formula & symmetry & functional & result \\
\hline
tetragonal CdIn$_{2}$SiTe$_{4}$ & I$\bar{4}$2m & r2SCAN & density 5.73 g/cm³; energy above competing phases 185 meV/atom; cohesive energy 2.72 eV/atom \\
monoclinic Ti$_{2}$VWC$_{4}$ & P2/m & r2SCAN & density 7.98 g/cm³; energy above competing phases 60 meV/atom; cohesive energy 7.21 eV/atom; states at Fermi level 0.40 per eV per atom \\